Computed values

Crystal; Symmetry; System; Theory; Remark; Result
MIM capacitor with TiN(001) electrodes, amorphous HfO2 and amorphous SiO2 dielectrics and 1.7 added O per nm²; -; "O atom (bonded to 2 Si at 1.61 to 1.65 Å with an angle of 144°; 2.7 Å from the defect's centre; 4.7 Å into the amorphous SiO2 from the electrode's outer plane) at N on O's site (2.1 Å into the amorphous SiO2 from the electrode's outer plane) in a stack"; LAK ΔSCF on r2SCAN geometries; "atoms' shifts narrowly missed their lab check; one small model of the interface; the stack has a lower, rebuilt form; the oxide's binding energies are probably too high"; O 1s core-electron binding energy (CEBE) from the Fermi level, with one-line calibration to experiment 532.22 eV
ZrSiO4; I41/amd; interstitial C; r2SCAN; "the spin is unsure; a lower state may be missing"; "no. of unpaired electrons for defect charge +4 0.0; no. of unpaired electrons for defect charge +2 0.0; no. of unpaired electrons for defect charge 0 0.0; no. of unpaired electrons for defect charge -1 1; no. of unpaired electrons for defect charge -2 0.0; μ_C in the PAW sphere at defect charge state q = -1 0.28 Bohr magnetons"
a-In–Ga–Zn–O with cation ratio In:Ga:Zn = 1:3:6; -; O atom (bonded to 4 Zn at 1.93 to 2.04 Å) (the lower in coupling of 2 such), defect-free, quenched sample 6; HSE06 on r2SCAN geometries; "such values missed their lab check; a learned potential made the glass"; ¹⁷O C_Q 0.93 MHz
reaction Rh(EtCp)(CO)2* → Rh(CO)2* + (EtCp)* on Rh(111) precovered with 1.3 (EtCp) per nm²; -; 1.57 nm² cell; RPBE//rev-vdW-DF2; only an estimate, as no saddle converged; "E_a from the adsorbed reactant 1.64 eV; E_TS relative to the gas-phase reactant 0.66 eV"
ZrN; Fm-3m; free-standing 0.23 nm thick (100) film, 1 atomic layer, 300 K, current along [011]; RPBE on rescaled r2SCAN geometries; "not checked against measurements; functionals differ widely on its moments"; "width-normalized ballistic conductance 3.70 G₀/nm; Sharvin conductance per unit cross section G_Sh/A 1.24 ×10¹⁵ S/m²; ballistic conductance per unit area normalised by its bulk value 1.12; σ/σ_bulk in the constant relaxation time approximation with τ = τ_bulk 0.591; G↑/(G↑ + G↓) in the ballistic limit (↑ = majority spin) 74 %"
CH2CNH* dissociation to CHCNH* + H* at the (111) surface of platinum; -; -; optB88-vdW//rev-vdW-DF2; not checked against measurements; Δ_rE for separately adsorbed species 0.07 eV
zirconium diboride; P6/mmm, hexagonal; scandium diffusing by the vacancy mechanism, on Zr's site, paired with a vacancy of Zr; optB86b-vdW on r2SCAN geometries; "not checked against measurements; activation energies built on it missed their lab check"; "in-plane migration barrier, (001) plane 5.84 eV; upper limit on the migration energy for diffusion in all three dimensions 8.35 eV; energy of the highest solute–vacancy exchange transition state above the lowest-energy solute–vacancy pair 4.78 eV"
the aqueous cleavage of the Si-Si bond of Si(OH)3-SiH2F (a cluster model of silicon) by HF; -; 3 further explicit waters, etchant at 1 mol/L, associative path; ωB97M-V/C-PCM//B3LYP-D4; this method missed its lab check; "reactant-complex free energy at 25 °C, referenced to the free reactants 22.0 kJ/mol; first transition-state Gibbs energy referenced to infinitely separated reactants (silicon–fluorine bond formation and 2 hydrogen transfers, 25 °C) 53.2 kJ/mol; Gibbs energy change from the separated reactants to the first intermediate (adduct) at 25 °C 32.9 kJ/mol; ΔG‡ of TS2 (Si–Si scission, 25 °C) measured from the separated reactants 85.1 kJ/mol; ΔG(IM2) relative to isolated reactants (bond cleaved, new group on central atom, T = 25 °C) 59.1 kJ/mol; Gibbs free energy of TS3 (3 H transfers) relative to the separated reactants at 25 °C 60.2 kJ/mol"
In-Zn-O in the amorphous phase (In:Zn at. ratio 1:3); -; "O atom (bonded to 1 In and 3 Zn; to 1 In and 2 Zn without the defect; 2.41 Å from the defect) at interstitial H (charge -1; as H on metal; nearest metals Zn at 1.7 Å, In at 1.9 Å, Zn at 2.2 Å, In at 2.5 Å and Zn at 2.9 Å)"; HSE06 on r2SCAN geometries; "such values missed their lab check; a learned potential made the glass; usually not the lowest form at this charge"; ¹⁷O C_Q 1.95 MHz
clean GaAs(110) slab; -; "band of the rock of CH3 bonded to Si (the highest in wavenumber of 3 such; 3 modes per cell) at the reacting site after the step SiMe3(NMe2) → SiMe3* + NMe2*, 1.4 nm² cell"; r2SCAN+rVV10; the product may have lower forms; "ω_harm (lowest mode of the band) 837 cm-1; harmonic wave number of the uppermost mode in the band 874 cm-1; ω_harm for an E-field along the surface normal 841 cm-1; harmonic wavenumber ν̃ probed by an in-plane electric field 847 cm-1"
CO adsorbate on bixbyite In2O3(111) bearing 10.1 F per nm² from fluorination; -; coverage 0.56 per nm², intact; rev-vdW-DF2//r2SCAN+rVV10; "not checked against measurements; one of several forms of this termination"; adsorption energy (negative if bound) -0.47 eV
wurtzite ZnO; P63mc; Mn on Zn's site, neutral, 5 unpaired electrons, 1e20 defects/cm³; PBEsol (partly with r2SCAN force constants) + T-matrix and Boltzmann transport; "the same calculation in r2SCAN missed its lab check; leaves out scattering by the defect's spin or reorientation; the longest shear waves are probably too slow"; "average defect scattering rate of 0.5 THz phonons from the force-constant difference alone 0.0099 ns⁻¹; average defect scattering rate of 1 THz phonons from the force-constant difference alone 0.15 ns⁻¹"
a-In–Ga–Zn–O with cation ratio In:Ga:Zn = 2:1:3; -; "H atom (neighbours Ga at 1.65 Å (which has 4 O), In at 2.16 Å (5 O); nearest O at 2.73 and 2.73 Å) at an O vacancy holding one H (charge +1; as H on metal; the missing O was bonded to 2 In, 1 Ga and 1 Zn; nearest metals Ga at 1.7 Å, In at 2.2 Å, In at 2.5 Å, Zn at 2.5 Å and Ga at 3.2 Å)"; HSE06 on r2SCAN geometries; "such values missed their lab check, which had only other elements; a learned potential made the glass"; "electric quadrupole coupling constant C_Q of the ²H nucleus 0.061 MHz; electric-field-gradient (EFG) asymmetry η 0.30"
a-InGaZnO4 (low density, 5.24 g/cc); -; "In atom (neighbours O at 2.03, 2.03, 2.13, 2.27 and 2.35 Å; nearest metal Zn at 3.08 Å; 3.29 Å from the defect) at an O vacancy holding one H (charge 0; as H on metal; the missing O was bonded to 2 In and 1 Ga; nearest metals Ga at 2.0 Å, In at 2.3 Å, In at 2.9 Å, Ga at 3.0 Å and In at 3.5 Å)"; r2SCAN; "not checked against measurements; a learned potential made the glass; it may ionize in a larger cell; this method's Ga and In couplings were 30 to 70% too small in two measured radicals; the isotropic part lacks core polarization; this form is never the stable one in HSE06"; "¹¹⁵In hyperfine tensor average (A_xx + A_yy + A_zz)/3 369 MHz; principal hyperfine parameter A_ii of ¹¹⁵In (smallest in magnitude) 363 MHz; principal hyperfine parameter A_ii of ¹¹⁵In (second largest in magnitude) 365 MHz; principal hyperfine parameter A_ii of ¹¹⁵In (largest in magnitude) 379 MHz"
the reaction Ir(hfac)(CO)2* + O* → Ir(CF3C(O)CC(CF3)O)(CO)2* + OH* on Ir(111) precovered with 5.0 O per nm²; -; 1.61 nm² cell, hfac: hexafluoroacetylacetonate; optB88-vdW//rev-vdW-DF2; the same calculation in rev-vdW-DF2 missed its lab check on clean surfaces' barriers; E_a relative to separately adsorbed reactants 2.01 eV
the reaction CH3OH* → CH2OH* + H* on Ru(10-15) precovered with 1.2 dmpd per nm²; -; 1.69 nm² cell, dmpd: 2,4-dimethylpentadienyl; r2SCAN+rVV10//rev-vdW-DF2; the same calculation in rev-vdW-DF2 missed its lab check on clean surfaces' barriers; "E_a from the adsorbed reactant 0.58 eV; reverse activation barrier from the separately adsorbed products 0.94 eV"
a-In–Ga–Zn–O with cation ratio In:Ga:Zn = 3:2:1; -; In atom (bonded to 5 O at 2.07 to 2.28 Å), defect-free, quenched sample 6; HSE06 on r2SCAN geometries; "such values missed their lab check, which had only other elements; a learned potential made the glass"; ¹¹⁵In nuclear quadrupole coupling constant (C_Q) -224 MHz
aluminum nitride; -; titanium-sulfur pair (TiAl–SN), charge +1, spin 1/2, about Cs symmetry, nucleus: Al with 3 N at 1.85 to 1.86 Å and 1 S at 2.21 Å, 3.79 Å from the atom with the most spin, mean of 2 alike; DD-PBE0 on HSE06 geometries; the isotropic part lacks core polarization; "isotropic component of the aluminum-27 hyperfine interaction 9.04 MHz; ²⁷Al dipolar hyperfine coupling b (A_∥ = a_iso + 2b) 1.27 MHz"
the reaction C2H4* → CH2CH* + H* on Si/Ti-terminated Ti5Si3(0001); -; -; rev-vdW-DF2; the program warned about an electronic state; "transition-state C–H bond length for the bond being broken 1.43 angstrom; ν‡ (magnitude of the imaginary frequency, fixed slab) 884 cm-1; Q_ads^TS (Bader, net) -1.37 e; zero-point energy correction to the forward activation energy -0.15 eV"
Ga interstitial in a-ZrO2; -; mean over cells' lowest sites; HSE06 on r2SCAN geometries; "not checked against measurements; a learned potential made the glass; a charge between them is left out, as it didn't stay on the guest"; (+1/+3) CTL above the VBM 3.77 eV
MoOBr2* dissociation to MoOBr* and Br* on Mo/Si-terminated t-MoSi2(110); -; -; RPBE//rev-vdW-DF2; -; E_a from the adsorbed reactant 0.50 eV
α-cristobalite SiO2(101) with a single-silanol density of 4.9 nm⁻²; -; "reaction B-O-H* + GaMe3 → B-O-GaMe2* + CH4 (next cycle's ligand exchange; following O-H* + BCl3 → O-BCl2* + HCl and then O-BCl2* + H2O → O-BCl(OH)* + HCl and then O-BCl(OH)* + H2O → O-B(OH)2* + HCl; the grafted B is bonded to one O of the surface), 1.63 nm² cell"; transition-state theory on rev-vdW-DF2//r2SCAN+rVV10; r2SCAN+rVV10 missed its lab check on barriers; "log10 reaction rate (s⁻¹ per free site, from the gas, 1 Torr, 100 °C) -1.7; log10 reaction rate (s⁻¹ per free site, from the gas, 1 Torr, 200 °C) -1.4; log10 reaction rate (s⁻¹ per free site, from the gas, 1 Torr, 300 °C) -1.1; log10 reaction rate (s⁻¹ per free site, from the gas, 1 Torr, 400 °C) -0.9; log10 k for the surface reaction of the adsorbed reactant (k in s⁻¹, 100 °C) 2.3; log10 k for the surface reaction of the adsorbed reactant (k in s⁻¹, 200 °C) 4.5"
the aqueous oxidation of the Ge-Si bond of GeH2(OH)-SiH3 (a cluster model of SiGe) by peracetic acid with HF; -; 3 further explicit waters, etchant at 1 mol/L, its parts already together, multistep oxidation; ωB97M-V/SMD//B3LYP-D4; this method missed its lab check; "reactant-complex free energy at 25 °C, referenced to the free reactants 18.8 kJ/mol; Gibbs energy of activation Δ‡G for TS1 measured from the isolated reactants (formation of the Si-O bond, 25 °C) 86.3 kJ/mol; Gibbs energy of the uncleaved intermediate referenced to infinitely separated reactants at 25 °C 62.3 kJ/mol; Gibbs energy of the second transition state relative to the separated reactants (Ge-O forms, Ge-Si breaks, O-O breaks and 3 H transfers, 25 °C) 86.4 kJ/mol; ΔG_PC relative to isolated reactants (T = 25 °C) -437.7 kJ/mol"
amorphous Al2O3 with 7.2 OH per nm²; -; W atom (bonded to 4 N, and to O of the surface) of intact adsorbed W(NtBu)2(NMe2)2, coverage 0.45 per nm²; r2SCAN on r2SCAN+rVV10 geometries; "one small patch, and a learned potential made the glass; the surface is metastable, as it has a lower form; at best metastable, as a reacted form is lower"; "ground-state QTAIM charge of W 2.43 e; Bader atomic charge q(W) in the core-hole final state, hole charge counted 2.18 e; Bader electron gain ΔN of the adsorbate in response to core ionization (overestimates the transferred charge) 0.15"
the reaction TiCl4(g) + 4 Si2H6(g) → TiSi2(s) + 2 SiCl2(g) + 4 H2(g) + 4 SiH4(g); -; -; optB88-vdW//rev-vdW-DF2; this method missed its lab check, putting depositions too far uphill; "reaction energy (electronic) 2.35 eV; ΔG at 200 °C with each gas at 1 bar -0.56 eV; ΔG at 300 °C with each gas at 1 bar -1.10 eV; ΔG at 400 °C with each gas at 1 bar -1.64 eV"
the aqueous cleavage of the Si-Br bond of Si(SiH3)3-Br (a cluster model of silicon after a halogen's etch) by F⁻; -; no further explicit waters, etchant at 1 mol/L, direct path with no adduct; ωB97M-V/C-PCM//B3LYP-D4; "this method missed its lab check; with so few waters the separated reactants lie too high, so the etchant seems too reactive"; "reactant-complex free energy at 25 °C, referenced to the free reactants 16.2 kJ/mol; ΔG_PC relative to isolated reactants (T = 25 °C) -133.5 kJ/mol"
c-boron nitride; -; native nitrogen interstitial (N_i), net spin 2 μB at charge +1 and 1 μB at charge 0; HISS; such values missed their lab check; "E(q = +1, R_eq of q = 0) − E(q = +1, R_eq of q = +1) 0.70 eV; Huang–Rhys S of the final charge state +1 after a vertical transition at the geometry of charge state 0 6.4; effective mode energy in charge state +1, one-dimensional +1/0 configuration coordinate 101 meV; E(q = 0, R_eq of q = +1) − E(q = 0, R_eq of q = 0) 0.68 eV; Huang–Rhys S of the final charge state 0 after a vertical transition at the geometry of charge state +1 5.9; effective mode energy in charge state 0, one-dimensional +1/0 configuration coordinate 107 meV"
attack of HF(aq) that breaks the Si–N bond of SiF3-NHSiH3 (a cluster representing silicon nitride); -; 1 further explicit water, etchant at 1 mol/L, associative path; LC-ωPBE-D3(BJ)/SMD//B3LYP-D4; this method missed its lab check; "G(INT3, adduct) − G(separated reactants) at 25 °C -42.3 kJ/mol; ΔG_PC relative to isolated reactants (T = 25 °C) -60.9 kJ/mol"
the reaction Co(acac)3* → Co(acac)2* + acac* on Si-terminated CoSi2(111) precovered with 6.1 H per nm²; -; 1.49 nm² cell, acac: acetylacetonate; rev-vdW-DF2; DFT didn't follow the whole path; "transition-state Co–O bond length for the bond being broken 1.92 angstrom; ν‡ (magnitude of the imaginary frequency, fixed slab) 51 cm-1; Q_ads^TS (Bader, net) -0.19 e; zero-point energy correction to the forward activation energy -0.01 eV"
β-phase Si3N4(0001) with NH2 at 6.0 and NH at 6.0 per nm², following replacement of 4.0 NH2 per nm² with Cl; -; one impact of a neutral 25 eV Ar atom, incident along the normal, on a line that passes 1.45 Å from Cl 0.3 Å above the top and 1.65 Å from H 0.8 Å below the top, slab at 0 K, depths below the host's highest atom, negative above it; r2SCAN molecular dynamics; one trajectory, not a mean; "instantaneous projectile kinetic energy (t = 41.4 fs) 7.23 eV; instantaneous projectile kinetic energy (t = 44.1 fs) 5.24 eV; instantaneous projectile kinetic energy (t = 96 fs) 2.10 eV; instantaneous projectile kinetic energy (t = 159.1 fs) 1.49 eV; instantaneous projectile kinetic energy (t = 202.6 fs) 1.82 eV; instantaneous projectile kinetic energy (t = 262.6 fs) 2.14 eV"
abstraction reaction AlH(CH3)2 + CF3 → Al(CH3)2 + CHF3 in the gas phase; -; -; r2SCAN-D4//ωB97X-D3(BJ); -; ΔH of reaction at 298 K -79.5 kJ/mol
antipolar Pbca-HfO2 with 6.25% of the host cations replaced by strontium and 3.12% of the oxygen sites left vacant to compensate; -; clamped to the polar phase's (001) plane at -2% biaxial strain, in its own lowest orientation, one quasi-random Hf30Sr2O62 cell; LDA; not checked against measurements; "shortest axis of the pseudocubic unit cell 4.881 angstrom; intermediate pseudo-cubic cell parameter 5.102 angstrom; long-axis lattice parameter of the pseudocubic cell 5.203 angstrom"